Computed values

compound; symmetry; method; result
At1 Br3 Ca2; R3̄m; r2SCAN+rVV10 shifted to the HSE06 gap; "refractive index at long wavelengths 1.84; electronic permittivity 3.39; refractive index at 589 nm 1.89; birefringence at long wavelengths 0.010; birefringence at 589 nm 0.009; Abbe number 28"
F6 K2 Na1 V1; R3̄m; r2SCAN+U shifted to the HSE06 gap; "refractive index at long wavelengths 1.44; electronic permittivity 2.07; refractive index at 589 nm 1.45; Abbe number 82; onset of direct absorption at 1 per μm 3.73 eV; computed onset above band gap 0.14 eV"
Ba2 Ca1 Np1 O6; P2₁/c; r2SCAN shifted to the HSE06 gap; "refractive index at long wavelengths 1.95; electronic permittivity 3.80; refractive index at 589 nm 1.98; birefringence at long wavelengths 0.015; birefringence at 589 nm 0.015; Abbe number 38"
Mg1 O6 V1 Y2; C2/m; r2SCAN+U shifted to the HSE06 gap; "refractive index at long wavelengths 2.06; electronic permittivity 4.24; refractive index at 589 nm 2.11; birefringence at long wavelengths 0.098; birefringence at 589 nm 0.114; Abbe number 31"
F6 Fe1 Sn2; P1̄; r2SCAN+U+rVV10 shifted to the HSE06 gap; "refractive index at long wavelengths 1.82; electronic permittivity 3.32; refractive index at 589 nm 1.87; birefringence at long wavelengths 0.076; birefringence at 589 nm 0.087; Abbe number 25"
K3 Np2 S6 Tl1; C2/m; r2SCAN+rVV10 shifted to the HSE06 gap; "refractive index at long wavelengths 2.36; electronic permittivity 5.58; refractive index at 589 nm 2.55; birefringence at long wavelengths 0.348; birefringence at 589 nm 0.462; onset of direct absorption at 1 per μm 1.72 eV"
La5MnOs3O16; P-1; r2SCAN+U shifted to the HSE06 gap; "refractive index at long wavelengths 2.42; electronic permittivity 5.87; refractive index at 589 nm 2.72; birefringence at long wavelengths 0.208; birefringence at 589 nm 0.358; onset of direct absorption at 1 per μm 2.19 eV"
K2LiRhH6; P-3m1; r2SCAN shifted to the HSE06 gap; "refractive index at long wavelengths 1.76; electronic permittivity 3.11; refractive index at 589 nm 1.81; birefringence at long wavelengths 0.065; birefringence at 589 nm 0.077; Abbe number 23"